Simulation summary

## short-circuited IrAl(110)/HfO2(001)/IrAl(110) capacitor with a ferroelectric Pca2_1 film, 8 cation planes thick, CsCl-type IrAl strained to fit the film, abrupt single-domain model, polarization counted from cubic fluorite, polarized from bottom to top, with one O moved from the film's outermost layer into the electrode at the bottom interface, one per 79 Å², neutral cell
PBEsol with a finer k-mesh on r2SCAN+rVV10 geometries results
remark: the same calculation in r2SCAN+rVV10 missed its lab check
net energy of relocating that O atom into the electrode: 3.24 eV

## ferroelectric o-phase (Pca21) HfO2 (001) layer between two grounded O-terminated IrO2 (100) contacts, 8 cation planes thick, rutile IrO2 strained to fit the film, abrupt single-domain model, polarization counted from cubic fluorite, polarized from bottom to top, with one O moved from the film's outermost layer into the electrode at the top interface, one per 79 Å², neutral cell
r2SCAN+rVV10 results
remark: this method missed its lab check; the electrode is strained by up to 5.1%; the film became distorted at an interface
net energy of relocating that O atom into the electrode: 6.09 eV

## short-circuited RuAl(110)/ZrO2(001)/RuAl(110) capacitor with a ferroelectric Pca2_1 film, 8 cation planes thick, CsCl-type RuAl strained to fit the film, abrupt single-domain model, polarization counted from cubic fluorite, polarized from bottom to top, with one O moved from the film's outermost layer into the electrode at the top interface, one per 80 Å², neutral cell
PBEsol with a finer k-mesh on r2SCAN+rVV10 geometries results
remark: the same calculation in r2SCAN+rVV10 missed its lab check; includes a change in the film far from the defect; includes a slide or shear of the stack
net energy of relocating that O atom into the electrode: 1.85 eV